Computed values

At the r2SCAN+U+rVV10 level, NH4Ni(HCO2)Cl2 (No. 15) shows a calculated minimum vertical gap between the valence and conduction bands of 4.13 eV.
At the r²SCAN level, RbIn3Cr2O8(OH)6 (No. 166) shows a calculated minimum vertical gap between the valence and conduction bands of 2.97 eV.